| crystal | case | theory | remark | log10 of the uptake rate on oxidised TiN over that on SiO2 (150 °C) | log10 of the uptake rate on oxidised TiN over that on SiO2 (250 °C) | log10 of the uptake rate on oxidised TiN over that on SiO2 (350 °C) |
|---|---|---|---|---|---|---|
| TiN(111) bearing a full monolayer of O on the next N sites, one third of them capped with H, vs. amorphous SiO2 at 4.1 OH/nm² | initial uptake of isopropoxodimethylaluminium with no inhibitor, precursor at 10 Pa | transition-state theory on optB88-vdW//r2SCAN+rVV10 (no better than guessing on published processes) | r2SCAN+rVV10 missed its lab check on sticking probabilities; first steps on ideal surfaces, not a film's selectivity; one patch of a glass that a learned potential made; the reference surface relaxed to a lower form; the slab has a lower form; this approach missed its lab check on selectivity; uptake on SiO2 may be too high | 0.0 | 0.0 | 0.0 |